compound & case & method & remark & reaction energy of ligand uptake [eV] \\
\hline
amorphous form of HfF4 & reaction Hf(HCOO)2* + F* + HCOOH(g) → Hf(HCOO)3* + HF(g) at a top Hf atom (originally bonded to 6 F), 1.39 nm² cell & ωB97M-V//r2SCAN+rVV10 & not checked against measurements; one site of one small amorphous model & -0.23 \\
ScF3(100) at its fivefold site & reaction ScBr2* + F* + SiBr4(g) → ScBr3* + SiFBr3(g) at a top Sc atom (originally bonded to 5 F), 1.62 nm² cell & RPBE//r2SCAN+rVV10 & not checked against measurements; a state may be metastable & 0.66 \\
clean CoO(100) surface & reaction Co* + Hacac(g) → Co(acac)* + H* (on O) at a top Co atom (originally bonded to 5 O), 1.42 nm² cell & r2SCAN+rVV10 & not checked against measurements & -1.53 \\
fluorinated α-Al2O3(0001), θ(F) = 15.3 nm⁻² & reaction AlH2* + F* + SiH4(g) → AlH3* + SiH3F(g) at a top Al atom (originally bonded to 3 O and 3 F), 1.37 nm² cell & HSE06-D3(BJ)//r2SCAN+rVV10 & not checked against measurements & 0.93 \\
amorphous AlOF & reaction AlBr* + F* + SiBr4(g) → AlBr2* + SiFBr3(g) at a top Al atom (originally bonded to 4 F and 2 O), in a rebuilt form of the surface, 1.39 nm² cell & rev-vdW-DF2//r2SCAN+rVV10 & not checked against measurements; a state may be metastable; one site of one small amorphous model & 0.05 \\
clean m-ZrO2(-111) & reaction Zr* + iPrOH(g) → Zr(OiPr)* + H* (on O) at a top Zr atom (originally bonded to 6 O), 1.33 nm² cell & ωB97M-V//r2SCAN+rVV10 & not checked against measurements & -2.02 \\
GaF3(01-12) with an extra GaF3 formula unit & reaction Ga(hfac)2* + F* + Hhfac(g) → Ga(hfac)3* + HF(g) at the added Ga atom (originally bonded to 6 F), 2.01 nm² cell & rev-vdW-DF2//r2SCAN+rVV10 & not checked against measurements; a state may be metastable & 0.42 \\
NiCl2(10-14) with one added NiCl2 unit & reaction Ni(CO)* + CO(g) → Ni(CO)2* at the added Ni atom (originally bonded to 4 Cl), 1.44 nm² cell & rev-vdW-DF2//r2SCAN+rVV10 & not checked against measurements; another spin state is close in energy; its electronic state is in doubt & -1.23 \\
InF3(01-12) & reaction In* + PMe3(g) → In(PMe3)* at a top In atom (originally bonded to 6 F), 1.17 nm² cell & rev-vdW-DF2//r2SCAN+rVV10 & not checked against measurements & -1.55 \\
AgCl(100) & reaction Ag* + Cl* + CF3COOH(g) → Ag(CF3COO)* + HCl(g) at a top Ag atom (originally bonded to 4 Cl), 1.81 nm² cell & RPBE//r2SCAN+rVV10 & not checked against measurements; the whole slab distorted, so it may not be the real surface & 1.12 \\
β-ZrF4(-111) slab & reaction Zr* + F* + CH3OH(g) → Zr(OCH3)* + HF(g) at a top Zr atom (originally bonded to 6 F), 1.80 nm² cell & ωB97M-V//r2SCAN+rVV10 & not checked against measurements & 0.08 \\
bare monoclinic HfO2(-111) & reaction Hf(tfac)3* + Htfac(g) → Hf(tfac)4* + H* (on O) (tfac = trifluoroacetylacetonate) at a top Hf atom (originally bonded to 6 O), 1.31 nm² cell & ωB97M-V//r2SCAN+rVV10 & not checked against measurements; a state may be metastable; crowded by its periodic images & -1.95 \\
CoCl2(10-14) & reaction Co* + Cl* + C2H6(g) → Co(C2H5)* + HCl(g) at a top Co atom (originally bonded to 5 Cl), 1.49 nm² cell & rev-vdW-DF2//r2SCAN+rVV10 & not checked against measurements; another spin state is close in energy; its electronic state is in doubt & 1.35 \\
CaF2(111) & reaction Ca* + F* + SiCl4(g) → CaCl* + SiFCl3(g) at a top Ca atom (originally bonded to 7 F), 1.52 nm² cell & ωB97M-V//r2SCAN+rVV10 & not checked against measurements & -0.72 \\
α-AlF3(01-12) at its fivefold site & reaction Al* + F* + SiCl4(g) → AlCl* + SiFCl3(g) at a top Al atom (originally bonded to 5 F), 1.92 nm² cell & RPBE//r2SCAN+rVV10 & not checked against measurements; a state may be metastable & 0.69 \\
bare wurtzite ZnO(10-10) & reaction Zn(OiPr)* + iPrOH(g) → Zn(OiPr)2* + H* (on O) at a top Zn atom (originally bonded to 3 O), 1.34 nm² cell & HSE06-D3(BJ)//r2SCAN+rVV10 & not checked against measurements & -1.60 \\
MgCl2(10-14) & reaction Mg(py)* + pyridine(g) → Mg(py)2* (py = pyridine) at a top Mg atom (originally bonded to 5 Cl), 1.56 nm² cell & HSE06-D3(BJ)//r2SCAN+rVV10 & not checked against measurements; a state may be metastable & -0.26 \\
clean m-HfO2(-111) & reaction Hf* + CF3COOH(g) → Hf(CF3COO)* + H* (on O) at a top Hf atom (originally bonded to 6 O), 1.31 nm² cell & RPBE//r2SCAN+rVV10 & not checked against measurements & -1.67 \\
FeCl2(10-14) & reaction Fe* + PMe3(g) → Fe(PMe3)* at a top Fe atom (originally bonded to 5 Cl), 1.50 nm² cell & HSE06-D3(BJ)//r2SCAN+rVV10 & not checked against measurements & -1.39 \\
YF3(010) & reaction Y(OCH3)2* + F* + Si(CH3)3(OCH3)(g) → Y(OCH3)3* + SiF(CH3)3(g) at a top Y atom (originally bonded to 8 F), 1.66 nm² cell & r2SCAN+rVV10 & not checked against measurements; a state may be metastable & 0.34 \\
anatase TiO2(101) fluorinated to 10.3 F per nm² & reaction Ti(acac)* + F* + Sn(acac)2(g) → Ti(acac)2* + SnF(acac)(g) at a top Ti atom (originally bonded to 4 O and 2 F), 1.16 nm² cell & rev-vdW-DF2//r2SCAN+rVV10 & not checked against measurements; crowded by its periodic images & 0.07 \\
HfF4(100) & reaction Hf(C2H5)2* + F* + Zn(C2H5)2(g) → Hf(C2H5)3* + ZnF(C2H5)(g) at a top Hf atom (originally bonded to 6 F), 1.52 nm² cell & HSE06-D3(BJ)//r2SCAN+rVV10 & not checked against measurements & 1.73 \\
clean In2O3(111), bixbyite (D5_3) structure & reaction InCl3(NMe3)* + NMe3(g) → InCl3(NMe3)2* at a top In atom (originally bonded to 5 O), 1.78 nm² cell & ωB97M-V//r2SCAN+rVV10 & not checked against measurements; a state may be metastable & -0.16 \\
fluorinated β-Ga2O3(010), θ(F) = 11.6 nm⁻² & reaction Ga* + F* + SiBr4(g) → GaBr* + SiFBr3(g) at a top Ga atom (originally bonded to 3 F and 2 O), 1.37 nm² cell & ωB97M-V//r2SCAN+rVV10 & not checked against measurements; the surface is metastable, as it has a lower form & -1.12 \\